Computed values

| crystal | space group | case | theory | remark | result |
|---|---|---|---|---|---|
| CH3O(a) → HCHO(a) + H(a) on the Si-terminated (110) face of Mo5Si3 | - | - | RPBE//rev-vdW-DF2 | - | activation barrier relative to the adsorbed reactant 1.48 eV |
| tetragonal SrTiO3 | I4/mcm | Os on Ti's site, net spin 1 μB at charge +3 and 2 μB at charge +2 | HSE | depends on the cell's size; may include a distortion of the host itself; such values missed their lab check | lattice relaxation energy in charge state +3, starting from the relaxed structure of charge state +2 0.83 eV; Huang–Rhys factor in charge state +3, starting from the geometry of charge state +2 16; effective vibrational energy ħΩ of the charge +3 state along the +3/+2 configuration coordinate 42 meV; lattice relaxation energy in charge state +2, starting from the relaxed structure of charge state +3 0.85 eV; Huang–Rhys factor in charge state +2, starting from the geometry of charge state +3 16; effective vibrational energy ħΩ of the charge +2 state along the +3/+2 configuration coordinate 43 meV |
| bare Au(111) following fluorine adsorption, 1.1 × 10¹⁴ cm⁻² F added | - | reaction 1/2 F2(g) → F(surface), 0.87 nm² cell | rev-vdW-DF2//r²SCAN+rVV10 | r2SCAN+rVV10 missed its lab check | mean reaction energy between zero coverage and this coverage -1.75 eV |
| alpha-phase Al2O3 with a clean exposed (1-102) plane | - | ordered monolayer of the phosphonic acid C12H27O3P (R-PO(OH)2 → RPO3H* + H*, R = dodecyl, H* on a surface anion), 2.74 molecules per nm², 2 per cell | rev-vdW-DF2 | this kind of calculation missed its lab check; such changes were mostly too negative; protons moved, so the layer isn't quite the equation's product | change in work function after coating, taken as the vacuum-level step with band bending neglected -0.23 eV |
| bare (111)-oriented rhodium surface | - | ordered monolayer of the thiol C11H24S (R-SH → RS* + ½ H2, R = undecyl), 5.36 molecules per nm², 1 per cell | rev-vdW-DF2 | not checked against measurements | monolayer formation energy per molecule from the uncoated substrate and the vapor (negative values favorable) -2.67 eV; grafting energy per unit area from the vapour onto the ungrafted surface (negative = favourable) -14.3 eV/nm²; bare-surface work function Φ0 5.46 eV |
| reaction Ti(CH3)2Cp2* → Ti(CH3)2(Cp)* + (Cp)* on Si-terminated C54-TiSi2(111) precovered with 3.9 N(CH3)2 per nm² | - | 1.82 nm² cell | harmonic transition-state theory on rev-vdW-DF2 | this method missed its lab check on clean surfaces' barriers; the search may have missed a lower arrangement of the layer; a lower path may have been missed; only an estimate, as no saddle converged; may be too fast, as any rise to the separated fragments isn't counted | log10 of the forward rate coefficient in s⁻¹ at 200 °C -15.4; log10 of the forward rate coefficient in s⁻¹ at 300 °C -9.9; log10 of the forward rate coefficient in s⁻¹ at 400 °C -6.0; common logarithm of the reaction probability per surface collision from the gas phase at 300 °C, layer blocking not included -22.9 |
| amorphous In-Ga-Zn oxide (In:Ga:Zn = 3:2:1) | - | Ga atom (bonded to 5 O; 3.05 Å from the defect) at interstitial H (charge +1; as a hydroxyl; nearest metals Ga at 2.4 Å, In at 2.6 Å, Ga at 2.7 Å, Ga at 3.1 Å and Ga at 3.2 Å) | LAK on r²SCAN geometries | such values missed their lab check; a learned potential made the glass; includes a lasting rearrangement of the glass; the sign means little, as η is near 1 | ⁷¹Ga C_Q -16.4 MHz |
| amorphous oxide of Ga and Zn in the atomic ratio 1:1 | - | O atom (bonded to 2 Ga and 1 Zn at 1.79 to 2.03 Å), defect-free, quenched sample 3 | r²SCAN with semicore states | such values missed their lab check; a learned potential made the glass | ¹⁷O quadrupolar coupling constant C_Q -4.33 MHz |
| CH3OH* dissociating to CH3O* + H* on Al/Cu-terminated θ-CuAl2(101) | - | - | r²SCAN+rVV10//rev-vdW-DF2 | not checked against measurements | reaction energy at infinite separation of the adsorbed species -0.96 eV |
| bare (-111) surface of monoclinic ZrO2 | - | C atom (bonded to 3 H and Al; one of 2 alike) of intact adsorbed AlMe2(OiPr), coverage 0.75 per nm² | r²SCAN ΔSCF on r²SCAN+rVV10 geometries | its lab check passed, but had no case like this | binding energy Eb of the carbon 1s level with respect to the vacuum level of the surface without adsorbates (calibrated to one measured line) 288.56 eV |
| O_N close to the SiO2–Si3N4 interface | - | 0.4 Å into the amorphous Si3N4 from interface 2, at a site bonded to 3 Si, Fermi level at the VBM of amorphous Si3N4, against O2 molecules and N2 molecules | HSE | one site in one model; not checked against measurements | formation energy, charge state +1 -3.71 eV |
| gas-phase dissociation As(NHMe)3 → As(NHMe)2 + NHMe | - | - | PBE0-D3(BJ)//ωB97X-D3(BJ) | not checked against measurements | BDE at 0 K 2.63 eV |
| CH3N(CH3)CH2C(CH3)O(a) → CH3CCH2N(CH3)CH3(a) + O(a) on the Al-terminated (10-11) face of Ni2Al3 | - | - | optB88-vdW//rev-vdW-DF2 | not checked against measurements | reaction energy at infinite separation of the adsorbed species -1.45 eV |
| amorphous In-Ga-Zn oxide (In:Ga:Zn = 1:3:6) | - | In atom (bonded to 4 O; to 5 O without the defect; 3.82 Å from the defect) at an O vacancy with one H 2.9 Å away (charge -1; as H on metal; the missing O was bonded to 1 Ga and 2 Zn; the metals nearest to the vacant site are Ga at 1.5 Å, Zn at 1.7 Å, Zn at 1.8 Å, Zn at 2.7 Å and Ga at 3.3 Å) | r²SCAN | not checked against measurements; a learned potential made the glass; metals trap two of the electrons, and in HSE06 such forms are almost never as stable as charge +1; without the cell's charged background, about 0.2 eV higher per unit of positive charge; with the core hole its sign may differ | In 1s BE shift (initial state only) vs. mean In BE of the defect-free film -0.03 eV; In 1s binding energy shift in the initial-state approximation, relative to the same atom without the defect -0.32 eV |
| amorphous oxide of Ga and Zn in the atomic ratio 1:5 | - | O atom (neighbours Ga at 1.85 Å (which has 4 O), Zn at 1.91 Å (3 O), Zn at 1.99 Å (4 O); 3.46 Å from the defect) at an O vacancy holding one H (charge 0; as H on metal; the missing O was bonded to 4 Zn; nearest metals Zn at 1.9 Å, Zn at 1.9 Å, Zn at 2.2 Å, Zn at 2.7 Å and Zn at 2.9 Å) | LAK on r²SCAN geometries | not checked against measurements; a learned potential made the glass; it may ionize in a larger cell; this form is never the stable one in HSE06 | one-third of the trace of the ¹⁷O hyperfine tensor -84.0 MHz; oxygen-17 principal hyperfine parameter A of smallest magnitude -71.0 MHz; principal value of A(¹⁷O) with the second-largest magnitude -71.0 MHz; ¹⁷O HFC tensor principal value of greatest magnitude -111 MHz |
| amorphous Ga-Zn oxide (Ga:Zn = 2:1) | - | O atom (bonded to 2 Ga; to 3 Ga without the defect; 2.61 Å from the defect) at interstitial H (charge +1; as a hydroxyl; nearest metals Ga at 2.4 Å, Ga at 2.4 Å, Ga at 2.6 Å, Ga at 2.9 Å and Ga at 2.9 Å) | LAK on r²SCAN geometries | such values missed their lab check; a learned potential made the glass; includes a lasting rearrangement of the glass | ¹⁷O quadrupolar coupling constant C_Q -6.56 MHz |